{"compound": "3C-SiC (F-43m) containing 3.0×10²¹ cm⁻³ of substitutional Ti_C (6.25% of the C sublattice)", "system": "periodic array of neutral dopants, at the undoped r2SCAN lattice, site symmetry 3m, no spin-orbit coupling", "method": "LAK on r2SCAN geometries", "remark": "not checked against measurements; the valence band edge is ill-defined", "calculated mean energy of the Ti d level in the gap (above the valence band edge) [eV]": 1.38, "calculated bottom of the Ti d level in the gap (above the valence band edge) [eV]": 0.880, "calculated top of the Ti d level in the gap (above the valence band edge) [eV]": 2.11, "filling of the Ti d level in the gap [%]": 100, "share on Ti of the Ti d level in the gap [%]": 46}